DFT results

Formula; Space group; Case; Theory; Remark; Result
Hf2AlGe2; No. 12; -; vdW-DF-cx; -; calculated band gap 0.00 eV
TiV2CN2; Cm; -; SevenNet-l3i5 (machine-learned potential); without LO-TO splitting; ω_max(Γ) 688 cm^-1
Ag2CdGeTeSe3; No. 8; -; r2SCAN+SOC; doubtful: it includes the strain energy of another functional's geometry; formation energy per atom -0.32 eV per atom
EuAg5; F-43m; -; DFT-HSE06; without LO-TO splitting; ω_max(Γ) 207 cm^-1
Ni2GaAl; No. 225; -; WC; -; formation energy per atom -0.54 eV per atom
LiAg3TiSe3S; No. 160; -; PBEsol+U; -; "hole effective mass m_h* harmonically averaged over directions 0.567 m_e; shear modulus (VRH average) 12.54 GPa; E_VRH 33.45 GPa; highest zone-center phonon frequency of the computed cell 348.4 cm^-1; Poisson's ratio (Voigt–Reuss–Hill average) 0.334; longitudinal sound speed in the polycrystalline material 3.183 km s⁻¹"
La5ScIn2N2; No. 139; -; DFT-PBEsol; -; formation energy per atom -0.94 eV per atom
SnGe5; P3m1; -; DFT-PBEsol; -; "lowest zone-center optical phonon frequency (negative if imaginary) 43.97 cm^-1; mean κ_lat (T = 300 K) 22.31 W m⁻¹ K⁻¹; lattice contribution to the thermal conductivity normal to the c axis at room temperature 23.86 W m⁻¹ K⁻¹; c-axis phonon thermal conductivity κ_ph at room temperature 19.19 W m⁻¹ K⁻¹; average lattice thermal conductivity of the isotopically pure crystal at room temperature 24.30 W m⁻¹ K⁻¹"
Cs2MgH4; I4/mmm; +0.8% uniaxial strain along [100]; DD-RSH-CAM; -; calculated band gap 5.15 eV
PtAu2Cu4; No. 139; -; vdW-DF-cx; -; formation energy per atom 0.10 eV per atom
HfTi3Si2C6; No. 156; -; optB88-vdW; -; average volume per atom 12.7 Å^3/atom
V3PtN; Pm-3m; -; DFT-PBEsol; -; intrinsic resistivity at 300 K 28.3 micro-ohm cm
Cu2SiO3; No. 36; -; CAM-B3LYP; -; calculated band gap 6.06 eV
Pd5Ag2Cu; No. 139; -; EAM (force field); -; lowest zone-center optical phonon frequency (negative if imaginary) 65.39 cm^-1
Sc2ZnSnN4; No. 6; -; DFT-PBEsol; doubtful; hole effective mass m_h* harmonically averaged over directions 1.608 m_e
NbRu2RhAl2; No. 10; -; HISS; -; average volume per atom 13.9 Å^3/atom